DFT results

monoclinic Ba$_{2}$LuInAu$_{2}$Te$_{6}$ (C2/m); PET-OMat-S (machine-learned potential); bulk modulus B 28 GPa
orthorhombic MoPtAu (Cmmm), at the lattice parameters of MoPdPt; PBEsol; bulk modulus B 321 GPa
trigonal Cr$_{4}$Co$_{2}$CAs (P-3m1), at the lattice parameters of Cr$_{4}$Zn$_{2}$CAs; PET-OMat-S (machine-learned potential); bulk modulus B 114 GPa
rhombohedral ordered Zn$_{0.4}$Cd$_{0.6}$S$_{0.6}$Te$_{0.4}$ (R3m); PBEsol; bulk modulus B 55 GPa
rhombohedral CaY$_{3}$Zn$_{8}$ (R3m); PET-OMAD-S (machine-learned potential); bulk modulus B 66 GPa
cubic Ag$_{12}$In$_{3}$Sn (Im-3m); PET-OMAD-S (machine-learned potential); bulk modulus B 98 GPa
hexagonal Al$_{5}$C$_{3}$N (P6$_{3}$mc); r²SCAN; bulk modulus B 177 GPa
CaZnSb2 (I4/mmm); PBEsol; bulk modulus B 45 GPa
monoclinic V$_{5}$Pt (C2/m); PBEsol; bulk modulus B 225 GPa
monoclinic RuAsSe (P2$_{1}$); PBEsol; bulk modulus B 154 GPa
tetragonal CoPt$_{4}$Fe$_{3}$ (I4/mmm); EAM (force field) (remark: not the ground state); bulk modulus B 218 GPa
Fe3InSn2 (P6/mmm); PBEsol (remark: not the ground state); bulk modulus B 119 GPa